Calculated properties

| Crystal | Space group | Case | Method | Result |
|---|---|---|---|---|
| ZnGa2Te4 | I-4 | on the lattice of CdGa2Te4 | LDA | electron effective mass m* 0.09 m₀ |
| ordered MgSn0.5Si0.5N2 | #82 | +4.5% isotropic strain within the (001) plane | PBEsol | theoretical band gap 2.0 eV |
| K2SbNbO6 | #25 | -3% isotropic strain within the (100) plane | LDA | electron effective mass m* 0.25 m₀ |
| Ag5NiSn2 | #25 | at p = 3 GPa | LDA | mean atomic volume 16 Å3/atom |